First-principles data

Task: estimate the PBE0-D3(BJ) result for the gas-phase reaction BF3(AsH3) → BF3 + AsH3 (remark: a ligand is only loosely held).
Answer: B-L bond length in the reactant (L = leaving ligand, bound through As) 3.145 Å, cumulative Wiberg-Mayer bond order of the leaving ligand to the remaining fragment 0.10, q_Bader(LG), reactant (LG = leaving group) 0.05 e and D_e (frozen fragment geometries) 15 kJ/mol